Relaxed structures from a DFT study of these cases:
- the reaction Ga* + iPrOH(g) → Ga(OiPr)* + H* (on O) at a top Ga atom (originally bonded to 3 O) on bare β-Ga2O3(010)
- a top Ga atom (originally bonded to 3 O) carrying 1 OiPr (the surface has 1 H on its O atoms) on bare β-Ga2O3(010)

They can include metastable forms and reference structures, such as a clean host or a free molecule. Learned potentials proposed many of the starting structures, and made any amorphous part.

A slab (C3Ga48H8O73), relaxed in r2SCAN+rVV10 with the first 40 atoms held:
132
Lattice="11.595 0 0 -2.9132 11.8541 0 0 0 27.5" pbc="T T F"
O 1.456 0.069 6.014
O 7.253 0.069 6.014
O 1.499 3.641 6.036
O 7.296 3.641 6.036
O 4.134 3.983 6
O 9.931 3.983 6
O -1.263 7.878 6
O 4.535 7.878 6
O 1.372 8.219 6.035
O 7.17 8.219 6.035
O 1.416 11.791 6.014
O 7.213 11.791 6.014
Ga 1.415 1.8 6.404
Ga 7.213 1.8 6.404
Ga -0.049 4.481 6.366
Ga 5.748 4.481 6.366
Ga 2.92 7.38 6.366
Ga 8.718 7.38 6.366
Ga 1.456 10.06 6.404
Ga 7.253 10.06 6.404
Ga 4.34 0.983 7.488
Ga 10.137 0.983 7.488
Ga 3.006 4.064 7.471
Ga 8.803 4.064 7.471
Ga -0.135 7.796 7.471
Ga 5.663 7.796 7.471
Ga -1.469 10.877 7.488
Ga 4.329 10.877 7.488
O 0.099 5.854 7.574
O 5.896 5.854 7.574
O 2.772 6.006 7.574
O 8.57 6.006 7.574
O 0.068 2.008 7.723
O 5.866 2.008 7.723
O 2.818 2.07 7.684
O 8.616 2.07 7.684
O 0.053 9.79 7.684
O 5.85 9.79 7.684
O 2.803 9.852 7.722
O 8.6 9.852 7.722
O 4.189 4.082 9.044
O 9.998 4.094 9.048
O -1.32 7.779 9.041
O 1.482 0.008 9.091
O 10.09 0.027 9.121
O 1.543 3.876 9.149
O 7.372 3.882 9.104
O 4.468 7.763 9.052
O 1.327 7.982 9.148
O 7.096 7.978 9.104
O 4.376 11.837 9.116
O 1.391 11.851 9.091
Ga 7.134 1.887 9.246
Ga 0.014 4.947 9.203
Ga 5.816 4.902 9.166
Ga 2.856 6.91 9.207
Ga 8.651 6.953 9.174
Ga 7.333 9.976 9.246
Ga 1.31 1.901 9.279
Ga 1.561 9.956 9.28
Ga 3.011 3.973 10.521
Ga 8.805 4.039 10.511
Ga 5.671 7.826 10.506
Ga -0.149 7.883 10.52
Ga 4.325 1.008 10.599
O 2.797 2.067 10.617
O 0.076 9.79 10.619
O 5.894 9.769 10.65
Ga -1.446 10.854 10.602
Ga 10.092 1.006 10.679
O 5.925 1.908 10.725
O 8.573 2.091 10.653
O 2.803 5.873 10.716
O 5.828 5.907 10.684
O 0.08 5.984 10.709
O 8.638 5.955 10.69
O 8.544 9.963 10.725
Ga 4.376 10.855 10.67
O 0.123 1.853 10.787
O 2.753 10.003 10.784
O 10.05 4.069 12.027
O 4.429 7.773 12.039
O 4.213 3.905 12.098
O 7.286 3.904 12.078
O -1.336 7.934 12.097
O 7.185 7.955 12.084
O 7.365 0.018 12.218
O 4.243 0.058 12.229
O 1.405 3.8 12.226
Ga 5.741 4.893 12.221
O 1.482 8.06 12.227
O -1.361 11.805 12.231
O 7.104 11.849 12.237
Ga 7.094 1.913 12.324
Ga -0.003 5.019 12.308
Ga 2.875 6.835 12.317
Ga 8.729 6.932 12.272
Ga 7.404 9.956 12.33
Ga 1.051 1.829 12.493
Ga 1.825 10.029 12.491
Ga 8.748 4.11 13.326
Ga 5.733 7.811 13.311
Ga 4.312 1.441 13.419
Ga 2.847 4.062 13.413
Ga 0.03 7.793 13.405
Ga -1.419 10.424 13.426
O 8.58 2.346 13.656
O 5.908 9.561 13.657
Ga 9.898 1.049 13.777
O 5.909 2.022 13.778
O 2.744 2.239 13.813
O 2.977 5.797 13.803
O 8.475 5.851 13.766
O 5.984 6.015 13.765
O -0.021 6.054 13.798
O 0.148 9.619 13.805
O 8.589 9.817 13.768
Ga 4.572 10.833 13.771
O -0.069 1.754 13.935
H 7.02 5.934 13.929
O 2.952 10.112 13.929
O 8.671 0.019 14.87
H 7.515 1.489 15.754
C 8.167 0.671 16.073
H 9.918 1.943 16.257
H 3.62 11.114 16.268
C 9.354 1.209 16.842
C 4.465 11.494 16.852
H 10.031 0.397 17.117
H 5.106 10.654 17.128
H 6.972 0.085 17.762
H 9.019 1.71 17.752

A slab (C3Ga48H8O73), relaxed in r2SCAN+rVV10 with the first 40 atoms held:
132
Lattice="11.595 0 0 -2.9132 11.8541 0 0 0 27.5" pbc="T T F"
O 1.456 0.069 6.014
O 7.253 0.069 6.014
O 1.499 3.641 6.036
O 7.296 3.641 6.036
O 4.134 3.983 6
O 9.931 3.983 6
O -1.263 7.878 6
O 4.535 7.878 6
O 1.372 8.219 6.035
O 7.17 8.219 6.035
O 1.416 11.791 6.014
O 7.213 11.791 6.014
Ga 1.415 1.8 6.404
Ga 7.213 1.8 6.404
Ga -0.049 4.481 6.366
Ga 5.748 4.481 6.366
Ga 2.92 7.38 6.366
Ga 8.718 7.38 6.366
Ga 1.456 10.06 6.404
Ga 7.253 10.06 6.404
Ga 4.34 0.983 7.488
Ga 10.137 0.983 7.488
Ga 3.006 4.064 7.471
Ga 8.803 4.064 7.471
Ga -0.135 7.796 7.471
Ga 5.663 7.796 7.471
Ga -1.469 10.877 7.488
Ga 4.329 10.877 7.488
O 0.099 5.854 7.574
O 5.896 5.854 7.574
O 2.772 6.006 7.574
O 8.57 6.006 7.574
O 0.068 2.008 7.723
O 5.866 2.008 7.723
O 2.818 2.07 7.684
O 8.616 2.07 7.684
O 0.053 9.79 7.684
O 5.85 9.79 7.684
O 2.803 9.852 7.722
O 8.6 9.852 7.722
O 4.187 4.083 9.044
O 9.998 4.095 9.049
O -1.321 7.78 9.041
O 1.482 0.007 9.09
O 10.092 0.024 9.117
O 1.543 3.878 9.147
O 7.371 3.882 9.102
O 4.468 7.764 9.051
O 7.096 7.978 9.106
O 4.378 11.834 9.12
O 1.391 11.851 9.092
Ga 7.136 1.886 9.245
Ga 0.013 4.949 9.205
Ga 5.816 4.902 9.166
Ga 2.855 6.912 9.205
Ga 8.65 6.952 9.174
O 1.327 7.984 9.15
Ga 7.335 9.975 9.246
Ga 1.313 1.901 9.277
Ga 1.563 9.957 9.283
Ga 3.007 3.975 10.52
Ga 8.803 4.037 10.512
Ga 5.669 7.825 10.504
Ga -0.154 7.885 10.52
Ga 4.325 1.006 10.602
O 2.797 2.065 10.618
O 8.575 2.09 10.646
O 0.076 9.789 10.618
Ga -1.447 10.853 10.599
Ga 10.095 1.01 10.67
O 5.927 1.902 10.724
O 2.799 5.877 10.714
O 5.83 5.906 10.684
O 0.075 5.987 10.711
O 8.641 5.954 10.69
O 5.896 9.768 10.658
O 8.546 9.957 10.725
Ga 4.379 10.859 10.68
O 0.126 1.857 10.782
O 2.755 10.008 10.79
O 10.05 4.066 12.031
O 4.429 7.771 12.035
O 4.207 3.911 12.09
O 7.292 3.904 12.069
O -1.34 7.94 12.104
O 7.19 7.954 12.09
O 7.37 0.02 12.236
O 4.243 0.056 12.234
O 1.407 3.805 12.219
Ga 5.742 4.883 12.219
O 1.486 8.066 12.234
O -1.359 11.802 12.226
O 7.109 11.851 12.221
Ga 7.089 1.915 12.327
Ga -0.005 5.018 12.309
Ga 2.873 6.834 12.316
Ga 8.73 6.923 12.274
Ga 7.397 9.958 12.326
Ga 1.06 1.829 12.486
Ga 1.833 10.032 12.501
Ga 8.746 4.096 13.33
Ga 5.732 7.795 13.307
Ga 4.307 1.442 13.422
Ga 2.846 4.064 13.411
Ga 0.032 7.795 13.407
Ga -1.423 10.422 13.422
O 8.573 2.327 13.643
O 5.901 9.541 13.669
Ga 9.904 1.055 13.765
O 5.89 2.064 13.759
O 2.736 2.24 13.806
O 2.977 5.799 13.804
O 8.474 5.84 13.767
O 5.984 6.003 13.763
O -0.022 6.055 13.797
O 0.142 9.62 13.811
O 8.571 9.852 13.784
Ga 4.579 10.839 13.785
O -0.061 1.753 13.927
H 7.022 5.922 13.927
O 2.96 10.114 13.939
O 8.717 0.016 14.873
H 6.951 10.39 15.755
C 6.31 11.217 16.076
H 10.873 0.757 16.251
H 4.54 9.974 16.276
C 10.032 0.385 16.845
C 5.122 10.698 16.856
H 9.404 1.231 17.133
H 4.461 11.521 17.137
H 7.532 11.787 17.749
H 5.456 10.192 17.763

A slab (C3Ga48H8O73), relaxed in r2SCAN+rVV10 with the first 40 atoms held:
132
Lattice="11.595 0 0 -2.9132 11.8541 0 0 0 27.5" pbc="T T F"
O 1.456 0.069 6.014
O 7.253 0.069 6.014
O 1.499 3.641 6.036
O 7.296 3.641 6.036
O 4.134 3.983 6
O 9.931 3.983 6
O -1.263 7.878 6
O 4.535 7.878 6
O 1.372 8.219 6.035
O 7.17 8.219 6.035
O 1.416 11.791 6.014
O 7.213 11.791 6.014
Ga 1.415 1.8 6.404
Ga 7.213 1.8 6.404
Ga -0.049 4.481 6.366
Ga 5.748 4.481 6.366
Ga 2.92 7.38 6.366
Ga 8.718 7.38 6.366
Ga 1.456 10.06 6.404
Ga 7.253 10.06 6.404
Ga 4.34 0.983 7.488
Ga 10.137 0.983 7.488
Ga 3.006 4.064 7.471
Ga 8.803 4.064 7.471
Ga -0.135 7.796 7.471
Ga 5.663 7.796 7.471
Ga -1.469 10.877 7.488
Ga 4.329 10.877 7.488
O 0.099 5.854 7.574
O 5.896 5.854 7.574
O 2.772 6.006 7.574
O 8.57 6.006 7.574
O 0.068 2.008 7.723
O 5.866 2.008 7.723
O 2.818 2.07 7.684
O 8.616 2.07 7.684
O 0.053 9.79 7.684
O 5.85 9.79 7.684
O 2.803 9.852 7.722
O 8.6 9.852 7.722
O 4.188 4.082 9.044
O 9.998 4.095 9.048
O -1.321 7.78 9.04
O 1.482 0.007 9.091
O 10.091 0.025 9.119
O 1.543 3.876 9.148
O 7.372 3.882 9.103
O 4.468 7.765 9.052
O 1.327 7.984 9.149
O 7.096 7.979 9.106
O 4.377 11.836 9.116
O 1.391 11.851 9.092
Ga 7.136 1.887 9.247
Ga 0.013 4.948 9.203
Ga 5.816 4.902 9.165
Ga 2.856 6.912 9.206
Ga 8.65 6.953 9.174
Ga 7.334 9.975 9.247
Ga 1.312 1.9 9.279
Ga 1.561 9.957 9.282
Ga 3.008 3.973 10.52
Ga 8.805 4.038 10.512
Ga 5.67 7.825 10.507
Ga -0.151 7.884 10.519
Ga 4.327 1.007 10.602
O 2.798 2.064 10.617
O 8.577 2.09 10.649
O 0.075 9.79 10.619
Ga -1.448 10.854 10.6
Ga 10.094 1.005 10.677
O 5.928 1.902 10.727
O 2.802 5.875 10.714
O 5.827 5.905 10.684
O 0.08 5.986 10.708
O 8.64 5.955 10.69
O 5.894 9.77 10.659
O 8.543 9.96 10.726
Ga 4.376 10.858 10.672
O 0.125 1.852 10.787
O 2.753 10.007 10.788
O 10.053 4.069 12.026
O 4.429 7.774 12.037
O 4.208 3.906 12.092
O 7.292 3.905 12.069
O -1.334 7.935 12.099
O 7.183 7.953 12.084
O 7.37 0.018 12.225
O 4.243 0.056 12.233
O 1.407 3.802 12.222
Ga 5.742 4.882 12.217
O 1.485 8.062 12.229
O -1.361 11.803 12.23
O 7.109 11.849 12.235
Ga 7.094 1.915 12.332
Ga -0.002 5.019 12.306
Ga 2.875 6.834 12.316
Ga 8.729 6.932 12.272
Ga 7.399 9.954 12.332
Ga 1.057 1.829 12.492
Ga 1.828 10.03 12.498
Ga 8.749 4.11 13.325
Ga 5.731 7.792 13.311
Ga 4.31 1.443 13.42
Ga 2.847 4.063 13.412
Ga 0.033 7.791 13.405
Ga -1.417 10.417 13.418
O 8.579 2.346 13.648
O 5.909 9.534 13.691
Ga 9.902 1.064 13.77
O 5.896 2.054 13.767
O 2.739 2.239 13.809
O 2.979 5.798 13.803
O 8.476 5.851 13.766
O 5.984 6 13.763
O -0.018 6.052 13.797
O 0.149 9.617 13.807
O 8.591 9.809 13.766
Ga 4.576 10.82 13.762
O -0.062 1.756 13.937
H 7.02 5.923 13.927
O 2.956 10.108 13.937
O 8.681 0.021 14.824
H 7.605 10.44 16.044
H 10.902 0.295 16.322
C 5.883 11.715 16.261
H 5.209 10.893 16.532
H 7.341 1.418 16.584
C 7.309 11.333 16.595
H 9.022 1.958 16.681
C 8.338 1.141 16.928
H 7.417 11.157 17.667
H 8.327 1.024 18.013

A slab (C3Ga48H8O73), relaxed in r2SCAN+rVV10 with the first 40 atoms held:
132
Lattice="11.595 0 0 -2.9132 11.8541 0 0 0 27.5" pbc="T T F"
O 1.456 0.069 6.014
O 7.253 0.069 6.014
O 1.499 3.641 6.036
O 7.296 3.641 6.036
O 4.134 3.983 6
O 9.931 3.983 6
O -1.263 7.878 6
O 4.535 7.878 6
O 1.372 8.219 6.035
O 7.17 8.219 6.035
O 1.416 11.791 6.014
O 7.213 11.791 6.014
Ga 1.415 1.8 6.404
Ga 7.213 1.8 6.404
Ga -0.049 4.481 6.366
Ga 5.748 4.481 6.366
Ga 2.92 7.38 6.366
Ga 8.718 7.38 6.366
Ga 1.456 10.06 6.404
Ga 7.253 10.06 6.404
Ga 4.34 0.983 7.488
Ga 10.137 0.983 7.488
Ga 3.006 4.064 7.471
Ga 8.803 4.064 7.471
Ga -0.135 7.796 7.471
Ga 5.663 7.796 7.471
Ga -1.469 10.877 7.488
Ga 4.329 10.877 7.488
O 0.099 5.854 7.574
O 5.896 5.854 7.574
O 2.772 6.006 7.574
O 8.57 6.006 7.574
O 0.068 2.008 7.723
O 5.866 2.008 7.723
O 2.818 2.07 7.684
O 8.616 2.07 7.684
O 0.053 9.79 7.684
O 5.85 9.79 7.684
O 2.803 9.852 7.722
O 8.6 9.852 7.722
O 4.193 4.087 9.039
O 9.999 4.089 9.047
O -1.326 7.782 9.035
O 4.465 7.764 9.05
O 1.479 0.005 9.091
O 10.094 0.025 9.12
O 1.547 3.877 9.148
O 7.373 3.883 9.106
O 7.091 7.979 9.107
O 4.379 11.837 9.116
O 1.39 11.852 9.092
Ga 7.136 1.89 9.249
Ga 0.012 4.944 9.201
Ga 5.822 4.906 9.167
Ga 2.853 6.91 9.206
Ga 8.646 6.951 9.177
O 1.326 7.982 9.152
Ga 7.336 9.975 9.247
Ga 1.313 1.898 9.277
Ga 1.561 9.957 9.283
Ga 3.017 3.967 10.509
Ga 8.813 4.04 10.521
Ga 5.664 7.832 10.505
Ga -0.164 7.881 10.514
Ga 4.331 1.005 10.603
O 2.799 2.061 10.613
O 0.073 9.786 10.615
Ga -1.449 10.848 10.599
Ga 10.091 1.008 10.675
O 5.931 1.902 10.732
O 8.573 2.09 10.65
O 2.805 5.873 10.723
O 5.819 5.91 10.688
O 0.082 5.984 10.704
O 8.643 5.954 10.688
O 5.902 9.775 10.66
O 8.544 9.951 10.728
Ga 4.381 10.862 10.674
O 0.125 1.852 10.784
O 2.754 10.017 10.787
O 10.052 4.048 12.031
O 4.422 7.829 12.028
O 4.209 3.894 12.079
O 7.295 3.915 12.072
O -1.324 7.922 12.1
O 7.181 7.925 12.093
O 7.373 0.019 12.229
O 10.027 0.001 12.235
O 4.244 0.052 12.235
O 1.401 3.801 12.227
Ga 5.756 4.874 12.213
O 1.503 8.074 12.236
O -1.359 11.799 12.227
Ga 7.104 1.922 12.338
Ga -0.022 5.016 12.302
Ga 2.887 6.862 12.296
Ga 8.734 6.905 12.297
Ga 7.403 9.957 12.333
Ga 1.045 1.817 12.488
Ga 1.841 10.033 12.503
Ga 5.759 7.79 13.304
Ga 4.318 1.431 13.425
Ga 2.84 4.029 13.384
Ga 8.735 4.146 13.354
Ga 0.039 7.791 13.401
Ga -1.411 10.413 13.417
O 8.577 2.364 13.644
O 5.923 9.534 13.69
Ga 9.897 1.082 13.766
O 5.896 2.064 13.766
O 2.743 2.223 13.814
O 3.094 5.778 13.799
O 8.577 5.872 13.778
O 5.595 5.988 13.778
O 0.129 6.051 13.783
O 0.155 9.617 13.809
O 8.596 9.807 13.76
Ga 4.588 10.818 13.764
O -0.058 1.752 13.942
O 2.965 10.115 13.946
H 4.573 5.885 13.968
O 8.684 0.029 14.821
H 7.54 10.37 16.053
H 10.93 0.204 16.299
C 5.891 11.742 16.26
H 7.445 1.535 16.566
H 9.157 1.977 16.64
H 5.171 10.968 16.552
C 7.295 11.286 16.591
C 8.428 1.206 16.907
H 7.4 11.121 17.665
H 8.421 1.109 17.994

A slab (C3Ga48H8O73), relaxed in r2SCAN+rVV10 with the first 40 atoms held:
132
Lattice="11.595 0 0 -2.9132 11.8541 0 0 0 27.5" pbc="T T F"
O 1.456 0.069 6.014
O 7.253 0.069 6.014
O 1.499 3.641 6.036
O 7.296 3.641 6.036
O 4.134 3.983 6
O 9.931 3.983 6
O -1.263 7.878 6
O 4.535 7.878 6
O 1.372 8.219 6.035
O 7.17 8.219 6.035
O 1.416 11.791 6.014
O 7.213 11.791 6.014
Ga 1.415 1.8 6.404
Ga 7.213 1.8 6.404
Ga -0.049 4.481 6.366
Ga 5.748 4.481 6.366
Ga 2.92 7.38 6.366
Ga 8.718 7.38 6.366
Ga 1.456 10.06 6.404
Ga 7.253 10.06 6.404
Ga 4.34 0.983 7.488
Ga 10.137 0.983 7.488
Ga 3.006 4.064 7.471
Ga 8.803 4.064 7.471
Ga -0.135 7.796 7.471
Ga 5.663 7.796 7.471
Ga -1.469 10.877 7.488
Ga 4.329 10.877 7.488
O 0.099 5.854 7.574
O 5.896 5.854 7.574
O 2.772 6.006 7.574
O 8.57 6.006 7.574
O 0.068 2.008 7.723
O 5.866 2.008 7.723
O 2.818 2.07 7.684
O 8.616 2.07 7.684
O 0.053 9.79 7.684
O 5.85 9.79 7.684
O 2.803 9.852 7.722
O 8.6 9.852 7.722
O 9.99 4.08 9.04
O -1.376 7.79 8.993
O 4.447 7.783 9.03
O 4.32 0.017 9.125
O 7.312 0.008 9.086
O 10.1 0.023 9.128
O 7.345 3.876 9.109
O 4.16 4.121 9.058
O 1.291 7.99 9.133
O 7.079 7.998 9.112
O 1.545 3.865 9.15
Ga 0.009 4.919 9.177
Ga 5.798 4.913 9.186
Ga 2.83 6.931 9.199
Ga 8.611 6.938 9.17
Ga 7.368 9.979 9.199
O -1.43 11.807 9.157
Ga 1.356 1.859 9.294
Ga 7.124 1.901 9.256
Ga 1.518 9.977 9.262
Ga 2.981 4.012 10.542
Ga 8.784 4.006 10.507
Ga 5.611 7.817 10.494
Ga -0.229 7.885 10.454
O 2.817 2.06 10.627
O 8.594 2.078 10.617
O 0.063 9.762 10.608
O 5.892 9.789 10.631
Ga 4.399 10.931 10.638
Ga 4.316 0.984 10.7
Ga 10.124 1.033 10.678
O 5.842 5.95 10.679
O 8.614 5.914 10.659
O 0.071 5.991 10.661
O 2.849 9.945 10.682
O 8.538 9.966 10.739
O 0.189 1.783 10.823
O 5.936 1.852 10.755
O 2.776 5.977 10.752
Ga -1.433 10.852 10.756
O 10.04 4.008 12.004
O 4.221 4.057 12.04
O -1.336 7.821 12.01
O 1.433 3.843 12.117
O 7.257 3.913 12.085
O 4.438 7.9 12.066
O 7.241 7.98 12.088
Ga 7.2 9.962 12.076
O 7.377 0.005 12.238
Ga -0.028 4.954 12.19
Ga 5.77 5.005 12.298
Ga 8.707 6.853 12.255
O 1.342 11.767 12.265
O 7.139 11.844 12.257
Ga 6.964 1.93 12.406
Ga 2.89 6.942 12.353
Ga 2.166 10.049 12.411
O -1.426 11.698 12.446
Ga 1.14 1.828 12.536
O 1.485 8.231 12.486
Ga 2.905 4.049 13.337
Ga 8.708 4.128 13.331
Ga 5.807 7.773 13.354
Ga -0.138 7.888 13.418
O 8.52 2.351 13.644
O 6.121 9.58 13.648
O 2.736 2.266 13.651
O 0.174 6.057 13.72
Ga 4.237 1.122 13.849
Ga 9.9 1.135 13.756
O 5.782 1.975 13.803
O 2.661 5.799 13.789
O 8.786 5.858 13.761
O 5.767 6.049 13.784
Ga 4.732 10.841 13.804
O -0.092 1.874 13.899
H 1.184 5.947 13.943
O 3.159 10.015 13.927
Ga -0.568 10.935 13.905
O -0.767 9.235 14.376
O 8.766 0.046 14.902
O 0.54 11.798 14.962
H 7.55 1.525 15.699
C 8.188 0.721 16.075
H 3.617 11.182 16.216
H 9.938 1.984 16.302
C 4.445 11.559 16.826
C 9.336 1.279 16.884
H 9.991 0.476 17.229
H 5.062 10.718 17.152
H 6.914 0.17 17.708
H 8.955 1.817 17.752

A slab (C3Ga48H8O73), relaxed in r2SCAN+rVV10 with the first 40 atoms held:
132
Lattice="11.595 0 0 -2.9132 11.8541 0 0 0 27.5" pbc="T T F"
O 1.456 0.069 6.014
O 7.253 0.069 6.014
O 1.499 3.641 6.036
O 7.296 3.641 6.036
O 4.134 3.983 6
O 9.931 3.983 6
O -1.263 7.878 6
O 4.535 7.878 6
O 1.372 8.219 6.035
O 7.17 8.219 6.035
O 1.416 11.791 6.014
O 7.213 11.791 6.014
Ga 1.415 1.8 6.404
Ga 7.213 1.8 6.404
Ga -0.049 4.481 6.366
Ga 5.748 4.481 6.366
Ga 2.92 7.38 6.366
Ga 8.718 7.38 6.366
Ga 1.456 10.06 6.404
Ga 7.253 10.06 6.404
Ga 4.34 0.983 7.488
Ga 10.137 0.983 7.488
Ga 3.006 4.064 7.471
Ga 8.803 4.064 7.471
Ga -0.135 7.796 7.471
Ga 5.663 7.796 7.471
Ga -1.469 10.877 7.488
Ga 4.329 10.877 7.488
O 0.099 5.854 7.574
O 5.896 5.854 7.574
O 2.772 6.006 7.574
O 8.57 6.006 7.574
O 0.068 2.008 7.723
O 5.866 2.008 7.723
O 2.818 2.07 7.684
O 8.616 2.07 7.684
O 0.053 9.79 7.684
O 5.85 9.79 7.684
O 2.803 9.852 7.722
O 8.6 9.852 7.722
O 9.99 4.078 9.041
O -1.377 7.791 8.992
O 4.448 7.784 9.031
O 4.32 0.017 9.126
O 7.315 0.006 9.088
O 10.101 0.022 9.128
O 1.544 3.866 9.148
O 7.346 3.875 9.108
O 4.159 4.121 9.058
O 1.292 7.992 9.134
O 7.08 7.999 9.112
Ga 0.008 4.919 9.177
Ga 5.798 4.912 9.185
Ga 2.831 6.934 9.198
Ga 8.61 6.937 9.17
Ga 7.368 9.979 9.2
O -1.43 11.807 9.156
Ga 1.357 1.859 9.291
Ga 7.126 1.9 9.255
Ga 1.521 9.978 9.266
Ga 2.976 4.015 10.54
Ga 8.784 4.005 10.509
Ga 5.614 7.816 10.494
Ga -0.231 7.886 10.452
O 2.815 2.058 10.63
O 8.595 2.075 10.619
O 0.063 9.762 10.607
O 5.893 9.792 10.635
Ga 4.403 10.937 10.645
Ga 4.317 0.984 10.703
Ga 10.126 1.031 10.677
O 5.845 5.948 10.678
O 8.621 5.914 10.657
O 0.067 5.992 10.66
O 2.772 5.982 10.749
O 2.852 9.952 10.691
O 8.539 9.969 10.741
O 0.189 1.786 10.818
O 5.94 1.846 10.751
Ga -1.432 10.853 10.754
O 10.04 4.004 12.009
O 4.215 4.063 12.031
O -1.333 7.824 12.012
O 1.437 3.851 12.108
O 7.267 3.913 12.075
O 4.441 7.897 12.065
O 7.244 7.974 12.08
Ga 7.202 9.962 12.079
Ga -0.029 4.955 12.19
O 7.378 0.008 12.253
Ga 5.771 4.993 12.293
Ga 8.711 6.851 12.253
O 1.346 11.768 12.272
O 7.137 11.848 12.259
Ga 6.965 1.935 12.404
Ga 2.892 6.943 12.351
Ga 2.182 10.054 12.427
O -1.422 11.704 12.443
Ga 1.146 1.835 12.524
O 1.496 8.24 12.496
Ga 2.907 4.054 13.334
Ga 8.707 4.126 13.334
Ga 5.812 7.757 13.347
Ga -0.132 7.894 13.417
O 6.126 9.561 13.647
O 2.728 2.274 13.651
O 8.507 2.35 13.665
O 0.176 6.062 13.718
Ga 4.234 1.14 13.844
Ga 9.909 1.156 13.752
O 5.744 2.047 13.76
O 2.663 5.802 13.789
O 8.788 5.858 13.761
O 5.771 6.035 13.781
Ga 4.752 10.838 13.81
O -0.085 1.893 13.888
H 1.185 5.951 13.942
O 3.175 10.023 13.945
Ga -0.553 10.944 13.896
O -0.755 9.246 14.373
O 8.837 0.017 14.879
O 0.547 11.812 14.96
H 6.842 1.504 15.899
H 3.558 11.644 16.163
C 8.578 0.296 16.292
H 9.225 2.351 16.267
C 7.113 0.62 16.481
H 10.544 1.179 16.515
C 9.5 1.406 16.744
H 5.924 11.226 16.822
H 6.903 0.801 17.537
H 9.418 1.542 17.823
